With PBE+D3(BJ), we obtain for a sheet of AgInCl4 (C2/m) (1 layer) an average nearest-neighbour interatomic distance of 2.564 Å, a vertical distance between the top and bottom atoms of 2.988 Å, a unit-cell parameter a of 3.809 Å and a cell parameter along the b axis of 6.848 Å. Calculations on CeOPRu (100) (P4/nmm, no. 129) (slab thickness = 6.0 Å) with PBE yield an average nearest-neighbour interatomic distance of 2.273 Å, a film thickness t from the outermost nuclear positions of 4.070 Å and a shortest nearest-neighbor distance of 2.237 Å. With PBEsol, we obtain for the (11-20) surface of MgZnO2 (P3m1) (9.8 Å film) an average nearest-neighbour interatomic distance of 1.929 Å, a film thickness t from the outermost nuclear positions of 8.234 Å and a shortest nearest-neighbor distance of 1.869 Å. Calculations on CGePbSi (112̄0) (R3m, no. 160) (slab thickness = 3.8 Å) with PBEsol yield an average nearest-neighbour interatomic distance of 2.038 Å, a film thickness t from the outermost nuclear positions of 2.924 Å and a shortest nearest-neighbor distance of 1.784 Å. With PBE, we obtain for ordered SrZr₀.₅Ti₀.₅O₃ (100) (I4/m, no. 87) (slab thickness = 11.4 Å) an average nearest-neighbour interatomic distance of 2.058 Å, a film thickness t from the outermost nuclear positions of 10.53 Å and a shortest nearest-neighbor distance of 1.774 Å. With PBEsol, we obtain for NbScSi₂ (100) (Pmn2₁, no. 31) (slab thickness = 5.5 Å) an average nearest-neighbour interatomic distance of 2.503 Å, a film thickness t from the outermost nuclear positions of 3.901 Å and a shortest nearest-neighbor distance of 2.385 Å. With PBEsol, we obtain for the (112̄0) face of scandium oxide (Sc₂O₃) (R3m, no. 160) (slab thickness = 6.8 Å) an average nearest-neighbour interatomic distance of 1.981 Å, a film thickness t from the outermost nuclear positions of 5.354 Å and a shortest nearest-neighbor distance of 1.943 Å. Calculations on the (010) face of copper indium telluride (CuInTe₂) (C2/m, no. 12) (slab thickness = 4.1 Å) with PBE yield an average nearest-neighbour interatomic distance of 2.520 Å, a film thickness t from the outermost nuclear positions of 3.648 Å and a shortest nearest-neighbor distance of 2.419 Å. With PBEsol, we obtain for HfN₃Ti₂ (101̄0) (P3̄m1, no. 164) (slab thickness = 10.6 Å) an average nearest-neighbour interatomic distance of 2.043 Å, a film thickness t from the outermost nuclear positions of 9.382 Å and a shortest nearest-neighbor distance of 1.949 Å. With PBEsol, we obtain for CuO₂Sn (100) (I4mm, no. 107) (slab thickness = 7.7 Å) an average nearest-neighbour interatomic distance of 2.001 Å, a film thickness t from the outermost nuclear positions of 6.130 Å and a shortest nearest-neighbor distance of 1.928 Å. Calculations on CCrN₂Nb₂ (010) (Imm2, no. 44) (slab thickness = 4.3 Å) with r2SCAN yield an average nearest-neighbour interatomic distance of 2.081 Å, a film thickness t from the outermost nuclear positions of 2.665 Å and a shortest nearest-neighbor distance of 2.017 Å. With r2SCAN, we obtain for AuKS (100) (Cmcm, no. 63) (slab thickness = 9.4 Å) an average nearest-neighbour interatomic distance of 2.605 Å, a film thickness t from the outermost nuclear positions of 6.379 Å and a shortest nearest-neighbor distance of 2.317 Å. Calculations on ordered Cd₀.₆Zn₀.₄S (010) (Cm, no. 8) (slab thickness = 8.1 Å) with PBE yield an average nearest-neighbour interatomic distance of 2.388 Å, a film thickness t from the outermost nuclear positions of 6.621 Å and a shortest nearest-neighbor distance of 2.280 Å. Calculations on CoNiSi₄ (100) (C2/m, no. 12) (slab thickness = 12.4 Å) with PBE yield an average nearest-neighbour interatomic distance of 2.303 Å, a film thickness t from the outermost nuclear positions of 10.75 Å and a shortest nearest-neighbor distance of 2.274 Å. Calculations on Mo₅W₂ (001) (C2/m, no. 12) (slab thickness = 15.5 Å) with PBEsol yield an average nearest-neighbour interatomic distance of 2.637 Å, a film thickness t from the outermost nuclear positions of 14.38 Å and a shortest nearest-neighbor distance of 2.550 Å. With PBE, we obtain for CdMoO₆Sn (112̄0) (P312, no. 149) (slab thickness = 10.7 Å) an average nearest-neighbour interatomic distance of 1.933 Å, a film thickness t from the outermost nuclear positions of 10.25 Å and a shortest nearest-neighbor distance of 1.761 Å. With PBEsol, we obtain for the (110) surface of L10 NiPd (P4/mmm) (9.4 Å film) an average nearest-neighbour interatomic distance of 2.539 Å, a film thickness t from the outermost nuclear positions of 7.613 Å and a shortest nearest-neighbor distance of 2.486 Å. With PBEsol, we obtain for FTeY (112̄0) (R3̄m, no. 166) (slab thickness = 8.2 Å) an average nearest-neighbour interatomic distance of 2.555 Å, a film thickness t from the outermost nuclear positions of 6.826 Å and a shortest nearest-neighbor distance of 2.169 Å. Calculations on the (110) face of gallium arsenide (GaAs) (slab thickness = 8.1 Å) with PBE yield an average nearest-neighbour interatomic distance of 2.479 Å, a film thickness t from the outermost nuclear positions of 6.635 Å and a shortest nearest-neighbor distance of 2.466 Å. With r2SCAN, we obtain for BaMoS₄ (001) (I4₁/a, no. 88) (slab thickness = 12.2 Å) an average nearest-neighbour interatomic distance of 2.355 Å, a film thickness t from the outermost nuclear positions of 10.73 Å and a shortest nearest-neighbor distance of 2.179 Å. Calculations on FeMnNiPd (110) (Pmm2, no. 25) (slab thickness = 8.5 Å) with PBEsol yield an average nearest-neighbour interatomic distance of 2.446 Å, a film thickness t from the outermost nuclear positions of 6.773 Å and a shortest nearest-neighbor distance of 2.387 Å. Calculations on L10 PdPt (101) (P4/mmm, no. 123) (slab thickness = 6.8 Å) with PBE yield an average nearest-neighbour interatomic distance of 2.742 Å, a film thickness t from the outermost nuclear positions of 4.704 Å and a shortest nearest-neighbor distance of 2.702 Å. Calculations on CTiW (112̄0) (P3m1, no. 156) (slab thickness = 6.0 Å) with PBEsol yield an average nearest-neighbour interatomic distance of 2.046 Å, a film thickness t from the outermost nuclear positions of 4.555 Å and a shortest nearest-neighbor distance of 1.988 Å. Calculations on ordered Ga₀.₂₅Al₀.₇₅N (112̄0) (P3m1, no. 156) (slab thickness = 6.3 Å) with PBE yield an average nearest-neighbour interatomic distance of 1.840 Å, a film thickness t from the outermost nuclear positions of 4.886 Å and a shortest nearest-neighbor distance of 1.790 Å. Calculations on the (11-20) surface of SbAs (R3m) (6.1 Å film) with LDA yield an average nearest-neighbour interatomic distance of 2.578 Å, a film thickness t from the outermost nuclear positions of 3.809 Å and a shortest nearest-neighbor distance of 2.480 Å. Calculations on a (001) film of AuCu5 (about 13 Å thick ({111} on the underlying cubic axes), with Zn for the outermost Cu) with PBE yield an average nearest-neighbour interatomic distance of 2.597 Å, a vertical distance between the top and bottom atoms of 11.36 Å and a substituent–host NN distance in the slab of 2.814 Å. Calculations on the (010) surface of Mn2V2O7 (C2/m) (12.8 Å film) with LDA yield an average nearest-neighbour interatomic distance of 1.765 Å, a film thickness t from the outermost nuclear positions of 11.50 Å and a shortest nearest-neighbor distance of 1.691 Å. Calculations on the (100) surface of Ge3Si2C (Imm2) (5.5 Å film) with LDA yield an average nearest-neighbour interatomic distance of 2.044 Å, a film thickness t from the outermost nuclear positions of 4.515 Å and a shortest nearest-neighbor distance of 1.773 Å. With PBEsol, we obtain for hexagonal close-packed lutetium (0001) (slab thickness = 13.4 Å) an average nearest-neighbour interatomic distance of 3.315 Å, a film thickness t from the outermost nuclear positions of 10.67 Å and a shortest nearest-neighbor distance of 3.306 Å. With PBEsol, we obtain for PdSSe (010) (P2₁/c, no. 14) (slab thickness = 8.6 Å) an average nearest-neighbour interatomic distance of 2.264 Å, a film thickness t from the outermost nuclear positions of 7.725 Å and a shortest nearest-neighbor distance of 2.069 Å. With PBE, we obtain for GeSiTaTi (100) (Pmmn, no. 59) (slab thickness = 7.2 Å) an average nearest-neighbour interatomic distance of 2.556 Å, a film thickness t from the outermost nuclear positions of 5.905 Å and a shortest nearest-neighbor distance of 2.439 Å. With PBE, we obtain for the (11-20) surface of AuCuSn2 (P-6m2) (4.3 Å film) an average nearest-neighbour interatomic distance of 2.613 Å, a film thickness t from the outermost nuclear positions of 2.808 Å and a shortest nearest-neighbor distance of 2.465 Å.